Computed values

At the PET-OMat-S (machine-learned potential) level, Hf$_{3}$SiTa$_{2}$ (P6$_{3}$/mmc) shows a cell volume per atom of 20 Å³/atom.
At the revPBE level, AlVGe2 (R3m) (at 20 GPa) shows a mean density of states in a window of roughly ±0.2 eV centred on E$_{F}$ of 1.286 states/eV per atom and a mean Fermi speed of 3.028 10⁵ m/s.
At the HSE06@PBE level, a sheet of WSSe (+4% uniaxial strain along a shortest lattice vector, other dimensions held) shows a computed direct gap E$_{g}$,dir of 1.853 eV.
According to DFT-PBE, a 2D form of BSb (strained +1.2% along both in-plane axes) has a nearest-neighbor distance averaged over all atoms of 2.179 angstrom, a separation of the outermost nuclei along the surface normal of 0.000 angstrom, a smallest first-neighbour distance of boron of 2.179 angstrom and a longest B–neighbour distance in the first coordination sphere of 2.179 angstrom.
According to GFN1-xTB (tight binding), 4H-GeC (P63mc) (+2% biaxial strain in the (0001) plane) has a lowest zone-center optical phonon frequency (negative if imaginary) of 99.78 cm⁻¹.
According to DFT (LDA), NaSe$_{2}$V (R$\bar{3}$m) (remark: doubtful: it includes the strain energy of another functional's geometry) has an E$_{form}$ of -0.8 eV atom⁻¹.
At the AM05 level, O$_{5}$Ta$_{2}$ (Cmmm) ((001) biaxial strain, ε = +1%) (remark: doubtful) shows an effective mass of electrons of 0.40 m_0.
According to hybrid DFT (HSE06), GaIn$_{3}$N$_{4}$ (P3m1) has a computed bandgap energy of 0.9 eV.
According to DFT-PBEsol, BBr$_{4}$Na (Cmcm) (remark: without LO-TO splitting) has a highest Γ-point phonon frequency of 595 cm⁻¹.
At the DFT (LDA) level, Ge$_{2}$S$_{5}$SbV (P3m1) (remark: doubtful: it includes the strain energy of another functional's geometry) shows an E$_{form}$ of -0.4 eV atom⁻¹.
At the PET-OMAD-S (machine-learned potential) level, LaY (P$\bar{6}$m2) ((0001) biaxial strain, ε = +1.2%) shows a cell volume per atom of 33 Å³/atom.
At the WC level, CsInS2 (I4/mcm) shows a computed direct gap E$_{g}$,dir of 2.102 eV.
At the revPBE level, L10 CuNi shows a mean Fermi speed of 2.713 10⁵ m/s, a directionally averaged bare plasma frequency of 5.541 eV, an in-plane Drude plasma frequency of 5.792 eV, an intraband plasma frequency ω$_{p}$ (E ∥ c) of 5.003 eV, a ρ$_{0λ}$ averaged over transport directions of 6.847 10⁻¹⁶ Ω m² and an in-plane ρλ product of 6.066 10⁻¹⁶ Ω m².
At the WC level, Hf5P5O2 (C2/m) (remark: doubtful: it includes the strain energy of another functional's geometry) shows an E$_{form}$ of -1.6 eV atom⁻¹.
According to hybrid DFT (HSE06), willemite-II N$_{4}$Si$_{3}$ has a computed direct gap E$_{g}$,dir of 5.691 eV. In experiments on N4Si3 (γ, spinel, Fd-3m), the band gap is 5.05 eV.
According to SCAN, TiAgSc2N4 (P-6m2, #187) ((0001) plane strained biaxially by -0.5%) has a computed bandgap energy of 0.0 eV.
According to DFT-PBEsol, GeHfO$_{4}$ (Pmn2$_{1}$) has a computed direct gap E$_{g}$,dir of 2.089 eV.
According to PET-OMAD-S (machine-learned potential), Al$_{2}$As$_{2}$BiIn$_{2}$Sb (Pmm2) has a cell volume per atom of 29 Å³/atom.
At the DFT-PBEsol level, K2MnCoF6 (P4/mmm) (+1.6% uniaxial strain along [100]) (remark: not the ground state) shows a cell volume per atom of 14 Å³/atom.
According to PET-OMAD-S (machine-learned potential), CdGe$_{2}$La$_{2}$Pt (P$\bar{6}$m2) has a compression modulus of 74 GPa.
At the DFT (r2SCAN) level, NbO$_{4}$Ti (Pmma) shows a cell volume per atom of 18 Å³/atom.
At the DFT-PBEsol level, Pb2HfTiO6 (P4/mmm) (remark: doubtful: it includes the strain energy of another functional's geometry) shows an E$_{form}$ of -2.4 eV atom⁻¹.
At the DFT-PBE level, GeSi$_{3}$ (Pmm2) shows a directionally averaged hole effective mass (harmonic mean) of 0.189 m_0.
At the PET-OMat-S (machine-learned potential) level, B$_{3}$CIr$_{2}$ (Pmn2$_{1}$) shows a cell volume per atom of 10 Å³/atom.
At the DFT-PBEsol level, HfO$_{8}$VW$_{2}$ (P$\bar{4}$m2) (same cell size and shape as HfTi$_{2}$VO$_{8}$) shows a mean density of states in a window of roughly ±0.4 eV centred on E$_{F}$ of 0.420 states/eV per atom, a spin polarization near E$_{F}$ of 8.75 % and a highest spin moment of any atom of 0.197 μB.
At the DFT (r2SCAN) level, In$_{2}$O (Pn$\bar{3}$m) (at 2 gigapascals) shows a cell volume per atom of 21 Å³/atom.
At the DFT-PBE level, MnFePtNi (Pmmm) (+2.4% biaxial strain in the (010) plane) shows a computed bandgap energy of 0.0 eV.
According to DFT-PBE, Ta2VO6 (P42/mnm) has an E$_{form}$ of -2.7 eV atom⁻¹.
According to DFT (r2SCAN), Li8IrO6 (P63cm) (remark: doubtful: the k-mesh, or the interpolation on it, may be too coarse) has a mean density of states in a window of roughly ±0.4 eV centred on E$_{F}$ of 0.035 states/eV per atom.
According to PET-OMAD-S+D3(BJ) (machine-learned potential), CMgSeZr (P3m1) has a single-crystal elastic constant C44 of 10.07 GPa, an isotropic Poisson ratio (VRH) of 0.373, a speed of sound (longitudinal, polycrystalline) of 4.053 km s⁻¹, a shear sound speed (polycrystalline) of 1.824 km s⁻¹ and a Debye temperature from elastic wave velocities of 223.2 K.
According to DFT (r2SCAN), RbCs2AsBr6 (Fm-3m, #225) ((001) plane strained biaxially by +0.5%) has a density ρ of 3.708 g cm⁻³, a nearest-neighbor distance averaged over all atoms of 3.006 angstrom, a smallest first-neighbour distance of bromine of 2.643 angstrom, a longest Br–neighbour distance in the first coordination sphere of 2.652 angstrom and a strain perpendicular to the (001) plane of -0.094 %.
According to WC, Nb has a mean density of states in a window of roughly ±0.2 eV centred on E$_{F}$ of 1.532 states/eV per atom and a mean Fermi speed of 5.554 10⁵ m/s.